Calculated properties

Tl2Sn3Se6 (C2/m)
functional: r²SCAN+rVV10
ω_p: 2.35 eV
square root of the mean-square Fermi velocity: 3.36 ×10⁵ m/s
ρ_0λ product: 32.0 ×10⁻¹⁶ Ω m²
minimum unscreened plasma frequency: 2.02 eV
maximum plasma frequency: 2.81 eV
ρλ product along the best axis: 22.8 ×10⁻¹⁶ Ω m²

Y4Si2C (No. 12)
functional: r²SCAN
ω_p: 2.15 eV
square root of the mean-square Fermi velocity: 3.43 ×10⁵ m/s
ρ_0λ product: 38.9 ×10⁻¹⁶ Ω m²
minimum unscreened plasma frequency: 1.49 eV
maximum plasma frequency: 2.78 eV
ρλ product along the best axis: 25.0 ×10⁻¹⁶ Ω m²

Ba2GaGe3 (No. 69)
functional: r²SCAN
ω_p: 3.62 eV
square root of the mean-square Fermi velocity: 5.07 ×10⁵ m/s
ρ_0λ product: 20.9 ×10⁻¹⁶ Ω m²
minimum unscreened plasma frequency: 1.89 eV
maximum plasma frequency: 4.52 eV
ρλ product along the best axis: 14.0 ×10⁻¹⁶ Ω m²

Mg6InSn12 (No. 148)
functional: r²SCAN
ω_p: 4.99 eV
square root of the mean-square Fermi velocity: 7.22 ×10⁵ m/s
ρ_0λ product: 15.2 ×10⁻¹⁶ Ω m²
minimum unscreened plasma frequency: 4.98 eV
maximum plasma frequency: 5.00 eV
ρλ product along the best axis: 14.7 ×10⁻¹⁶ Ω m²

Sc5ZrIn2 (No. 55)
functional: r²SCAN
ω_p: 2.30 eV
square root of the mean-square Fermi velocity: 2.57 ×10⁵ m/s
ρ_0λ product: 26.8 ×10⁻¹⁶ Ω m²
minimum unscreened plasma frequency: 2.09 eV
maximum plasma frequency: 2.50 eV
ρλ product along the best axis: 23.0 ×10⁻¹⁶ Ω m²

Ag2Br3Cl (Pm)
functional: r²SCAN+rVV10
ω_p: 2.09 eV
square root of the mean-square Fermi velocity: 3.05 ×10⁵ m/s
ρ_0λ product: 38.3 ×10⁻¹⁶ Ω m²
minimum unscreened plasma frequency: 0.16 eV
maximum plasma frequency: 2.88 eV
ρλ product along the best axis: 21.8 ×10⁻¹⁶ Ω m²

Nb6Cr5Mn (No. 71)
functional: r²SCAN
ω_p: 5.90 eV
square root of the mean-square Fermi velocity: 4.97 ×10⁵ m/s
ρ_0λ product: 7.74 ×10⁻¹⁶ Ω m²
minimum unscreened plasma frequency: 5.57 eV
maximum plasma frequency: 6.37 eV
ρλ product along the best axis: 6.62 ×10⁻¹⁶ Ω m²

Eu2Ir2O7 (Fd-3m)
functional: r²SCAN
ω_p: 1.20 eV
square root of the mean-square Fermi velocity: 0.72 ×10⁵ m/s
ρ_0λ product: 41.1 ×10⁻¹⁶ Ω m²
current spin polarisation P: -53 %

La5Ni6 (No. 65)
functional: r²SCAN
ω_p: 3.18 eV
square root of the mean-square Fermi velocity: 3.08 ×10⁵ m/s
ρ_0λ product: 16.4 ×10⁻¹⁶ Ω m²
minimum unscreened plasma frequency: 2.10 eV
maximum plasma frequency: 3.64 eV
ρλ product along the best axis: 13.3 ×10⁻¹⁶ Ω m²

Lu5Ge3 (No. 193)
functional: r²SCAN
ω_p: 2.01 eV
square root of the mean-square Fermi velocity: 2.83 ×10⁵ m/s
ρ_0λ product: 38.3 ×10⁻¹⁶ Ω m²
minimum unscreened plasma frequency: 1.93 eV
maximum plasma frequency: 2.17 eV
ρλ product along the best axis: 30.1 ×10⁻¹⁶ Ω m²

Sr2CuAl7 (No. 115)
functional: r²SCAN
ω_p: 4.14 eV
square root of the mean-square Fermi velocity: 7.44 ×10⁵ m/s
ρ_0λ product: 22.6 ×10⁻¹⁶ Ω m²
minimum unscreened plasma frequency: 1.93 eV
maximum plasma frequency: 4.88 eV
ρλ product along the best axis: 16.8 ×10⁻¹⁶ Ω m²

MgAu4Bi5 (No. 12)
functional: r²SCAN+rVV10
ω_p: 3.71 eV
square root of the mean-square Fermi velocity: 6.70 ×10⁵ m/s
ρ_0λ product: 25.7 ×10⁻¹⁶ Ω m²
minimum unscreened plasma frequency: 2.97 eV
maximum plasma frequency: 4.33 eV
ρλ product along the best axis: 20.2 ×10⁻¹⁶ Ω m²

Pd2CuZn (P4/mmm)
functional: r²SCAN
ω_p: 5.42 eV
square root of the mean-square Fermi velocity: 9.53 ×10⁵ m/s
ρ_0λ product: 16.3 ×10⁻¹⁶ Ω m²
minimum unscreened plasma frequency: 5.36 eV
maximum plasma frequency: 5.53 eV
ρλ product along the best axis: 15.5 ×10⁻¹⁶ Ω m²

NdNiSb2 (No. 129)
functional: r²SCAN
ω_p: 3.73 eV
square root of the mean-square Fermi velocity: 4.69 ×10⁵ m/s
ρ_0λ product: 18.4 ×10⁻¹⁶ Ω m²
minimum unscreened plasma frequency: 2.22 eV
maximum plasma frequency: 4.29 eV
ρλ product along the best axis: 14.4 ×10⁻¹⁶ Ω m²

Sr2N (P-3m1)
functional: r²SCAN+rVV10
ω_p: 2.66 eV
square root of the mean-square Fermi velocity: 5.33 ×10⁵ m/s
ρ_0λ product: 37.0 ×10⁻¹⁶ Ω m²
minimum unscreened plasma frequency: 1.03 eV
maximum plasma frequency: 3.18 eV
ρλ product along the best axis: 25.9 ×10⁻¹⁶ Ω m²

SnNb2F11 (No. 72)
functional: r²SCAN
ω_p: 0.37 eV
square root of the mean-square Fermi velocity: 1.03 ×10⁵ m/s
ρ_0λ product: 415 ×10⁻¹⁶ Ω m²
minimum unscreened plasma frequency: 0.11 eV
maximum plasma frequency: 0.56 eV
ρλ product along the best axis: 191 ×10⁻¹⁶ Ω m²

CuAg4 (No. 139)
functional: r²SCAN
ω_p: 8.47 eV
square root of the mean-square Fermi velocity: 13.0 ×10⁵ m/s
ρ_0λ product: 9.22 ×10⁻¹⁶ Ω m²
minimum unscreened plasma frequency: 8.30 eV
maximum plasma frequency: 8.81 eV
ρλ product along the best axis: 9.07 ×10⁻¹⁶ Ω m²

LaY4Bi5 (Immm)
functional: r²SCAN+rVV10
ω_p: 1.92 eV
square root of the mean-square Fermi velocity: 6.41 ×10⁵ m/s
ρ_0λ product: 86.8 ×10⁻¹⁶ Ω m²
minimum unscreened plasma frequency: 1.92 eV
maximum plasma frequency: 1.93 eV
ρλ product along the best axis: 86.7 ×10⁻¹⁶ Ω m²

Sc5Co2Cu (I4/mcm)
functional: r²SCAN
ω_p: 2.13 eV
square root of the mean-square Fermi velocity: 1.95 ×10⁵ m/s
ρ_0λ product: 22.7 ×10⁻¹⁶ Ω m²
minimum unscreened plasma frequency: 2.06 eV
maximum plasma frequency: 2.17 eV
ρλ product along the best axis: 22.1 ×10⁻¹⁶ Ω m²

CrPd9Al2 (No. 123)
functional: r²SCAN
ω_p: 3.19 eV
square root of the mean-square Fermi velocity: 2.79 ×10⁵ m/s
ρ_0λ product: 15.3 ×10⁻¹⁶ Ω m²
minimum unscreened plasma frequency: 2.84 eV
maximum plasma frequency: 3.35 eV
ρλ product along the best axis: 14.3 ×10⁻¹⁶ Ω m²

Y2RuAl (No. 123)
functional: r²SCAN
ω_p: 4.60 eV
square root of the mean-square Fermi velocity: 6.23 ×10⁵ m/s
ρ_0λ product: 15.0 ×10⁻¹⁶ Ω m²
minimum unscreened plasma frequency: 4.51 eV
maximum plasma frequency: 4.79 eV
ρλ product along the best axis: 14.6 ×10⁻¹⁶ Ω m²

Ca4Pd (No. 72)
functional: r²SCAN
ω_p: 3.22 eV
square root of the mean-square Fermi velocity: 4.15 ×10⁵ m/s
ρ_0λ product: 21.1 ×10⁻¹⁶ Ω m²
minimum unscreened plasma frequency: 2.73 eV
maximum plasma frequency: 3.64 eV
ρλ product along the best axis: 16.0 ×10⁻¹⁶ Ω m²

CeNiSn (No. 194)
functional: r²SCAN
ω_p: 2.75 eV
square root of the mean-square Fermi velocity: 2.58 ×10⁵ m/s
ρ_0λ product: 18.3 ×10⁻¹⁶ Ω m²
minimum unscreened plasma frequency: 2.14 eV
maximum plasma frequency: 3.66 eV
ρλ product along the best axis: 9.73 ×10⁻¹⁶ Ω m²

LaMg9Al3 (No. 12)
functional: r²SCAN
ω_p: 4.08 eV
square root of the mean-square Fermi velocity: 6.09 ×10⁵ m/s
ρ_0λ product: 19.6 ×10⁻¹⁶ Ω m²
minimum unscreened plasma frequency: 3.33 eV
maximum plasma frequency: 5.13 eV
ρλ product along the best axis: 13.4 ×10⁻¹⁶ Ω m²